compound & symmetry & case & theory & remark & result \\
\hline
h-BN-like AlN with 4.17% Lu substitution on the cation sublattice, layers constrained to be planar & - & fully relaxed Al$_{46}$Lu$_{2}$N$_{48}$ supercell, one special quasi-random structure & PBEsol & not checked against measurements & lattice parameter a 3.327 Å; c-axis lattice parameter 4.178 Å \\
the gas-phase dissociative electron attachment e⁻ + SnCl2(OH2) → SnCl(OH2) + Cl⁻ & - & - & PBE0-D3(BJ)//ωB97X-D3(BJ) & not checked against measurements & thermodynamic threshold (T = 0 K) 0.63 eV \\
amorphous In-Zn oxide (In:Zn = 1:3) & - & O atom (bonded to 4 Zn; 3.74 Å from the defect) at interstitial H (charge -1; as a hydroxyl; nearest metals In at 2.4 Å, Zn at 2.5 Å, Zn at 2.6 Å, Zn at 2.8 Å and Zn at 2.9 Å) & r²SCAN & not checked against measurements; a learned potential made the glass; it may ionize in a larger cell; metals trap two of the electrons, and in HSE06 such forms are almost never as stable as charge +1; includes a lasting rearrangement of the glass; without the cell's charged background, about 0.2 eV higher per unit of positive charge; with the core hole its sign may differ & initial-state O 1s core-level shift (CLS) from the mean O binding energy in the defect-free film 0.19 eV; O 1s binding energy shift in the initial-state approximation, relative to the same atom without the defect 0.20 eV \\
GaP & F-43m & As on Ga's site at the coherent twin boundary on (111), a rotation twin, charge 0 & HSE06 on r2SCAN geometries (VASP) & not checked against measurements & segregation energy at the site closest to the fault plane (negative = bound) -0.049 eV; segregation energy at the lowest-energy site near the fault (negative = bound) -0.129 eV \\
LuNiSn & Pnma & r2SCAN-optimized geometry with lattice parameters b < a < c & r2SCAN + Boltzmann transport with a constant mean free path & not checked against measurements & three-axis-averaged transverse orbital Δρ/ρ(0) at Bℓ = 100 T nm (ℓ the mean free path) 2.3 %; three-axis-averaged transverse orbital Δρ/ρ(0) at Bℓ = 1000 T nm (ℓ the mean free path) 45 %; longitudinal orbital MR (three-axis average, field × mean free path = 100 T nm) 1.4 %; longitudinal orbital MR (three-axis average, field × mean free path = 1000 T nm) 25 % \\
vanadium nitride (VN) & P$\bar{6}$m2 & bound H–vacancy pair, with the vacancy on the N site, & r2SCAN+rVV10 on rescaled r2SCAN geometries & not checked against measurements & base-10 logarithm of the number of vacancies per host atom needed to bind half of the hydrogen atoms at 100 °C -15.3; base-10 logarithm of the number of vacancies per host atom needed to bind half of the hydrogen atoms at 400 °C -8.7; base-10 logarithm of the number of vacancies per host atom needed to bind half of the hydrogen atoms at 800 °C -5.7 \\
an isolated pair of neutral K and Pt atoms & - & lowest electronic state found, relative to the separate atoms & scalar-relativistic LDA & not checked against measurements; lacks spin-orbit coupling, which matters here & V(r = 1 Å) 141.2 eV; V(r = 1.1 Å) 88.01 eV; V(r = 1.2 Å) 54.82 eV; V(r = 1.3 Å) 33.58 eV; V(r = 1.4 Å) 19.89 eV; V(r = 1.5 Å) 11.12 eV \\
diamond-cubic Ge & Fd-3m & As on Ge's site next to N on Ge's site, at the measured lattice, charge 0, atom: Ge with 1 N at 1.94 Å and 3 Ge at 2.45 to 2.53 Å, 1.9 Å from the defect & HSE06 ΔSCF on r2SCAN geometries & such values missed their lab check; one k-point can split like atoms by about 0.3 eV & Ge 2p binding energy shift with respect to the pristine bulk 0.48 eV \\
bare W(110) & - & reaction [C4H7O]* + Mo(PhEt)2 → [C4H7O]Mo(PhEt)* + PhEt (Mo(PhEt)2 = bis(ethylbenzene)molybdenum) at a full inhibitor layer of butanal (bound by butanal → C4H7O* + ½ H2; 4.0 per nm²), less one molecule per cell,, 1.48 nm² cell, gas at 10 Pa & transition-state theory on optB88-vdW//r2SCAN+rVV10 & not checked against measurements; from a constrained structure, not a true saddle; the true top may be higher; with estimated vibrations & decadic logarithm of the rate coefficient in s⁻¹ for reaction out of the adsorbed state at 250 °C -2.9 \\
amorphous GaZnO_x (Ga/Zn = 1/5) & - & O atom (bonded to 1 Ga and 3 Zn; to 1 Ga and 2 Zn without the defect; 3.67 Å from the defect) at an O vacancy (charge +2; the missing O was bonded to 4 Zn; nearest metals Zn at 2.4 Å, Zn at 2.5 Å, Zn at 2.5 Å, Zn at 2.7 Å and Zn at 3.6 Å) & r²SCAN & such values missed their lab check; a learned potential made the glass & electric quadrupole coupling constant C_Q of the O-17 nucleus -2.75 MHz; electric field gradient asymmetry parameter 0.54 \\
the gas-phase dissociative electron attachment e⁻ + C2HF5 → CF3CHF⁻ + F & - & parent molecule: pentafluoroethane & CCSD(T)//ωB97X-D3(BJ) & not checked against measurements & thermodynamic threshold (T = 0 K) 3.56 eV \\
the gas-phase dissociation B(OH)3⁺ → B(OH)2 + OH⁺ & - & - & ωB97M-V//ωB97X-D3(BJ) & not checked against measurements & 0 K dissociation energy 7.73 eV \\
Mo3NiB3 & Cmcm & r2SCAN structure, axes a < b < c & PBEsol & - & ⟨v$_{F}$⟩ 4.12 ×10⁵ m/s \\
MoOI$_{3}$* → MoOI$_{2}$* + I* on Mo(110) already carrying 8.0 × 10¹⁴ O adatoms/cm² & - & A = 1.12 nm² & rev-vdW-DF2 & this method missed its lab check on clean surfaces' barriers; the layer rearranges into a higher form than its reference, and a lower one may exist; the barrier may be too high, as the path starts above the reactants' lowest state; the saddle has no imaginary mode on a rigid slab & energy barrier for the surface reaction from the adsorbed initial state 0.59 eV; reverse activation energy relative to the separately adsorbed products 0.82 eV \\
InP(100)-(2×2), ending in P dimers with one H each & - & etch step *In + *PH + HCl(g) + H2O(g) → *In-Cl + *PH-H + H2O(g) (HCl splitting its H-Cl bond over In and PH, with H2O as the proton's relay), cell area 1.39 nm² & RPBE//r2SCAN+rVV10 & not checked against measurements & ΔE$_{co}$-ads of the two molecules prior to reaction (negative means binding) -0.17 eV; net reaction energy including product desorption, relative to the separated reactants -0.73 eV; ΔE$_{rxn}$ (separated reactants → adsorbed products, before desorption) -0.74 eV; product desorption energy 0.01 eV \\
gas-phase reaction SeH(NEtMe) → Se + HNEtMe & - & - & ωB97M(2)//PBE0-D3(BJ) & not checked against measurements; the products need a change of spin & ΔH^‡(298 K), single step 138.4 kJ/mol \\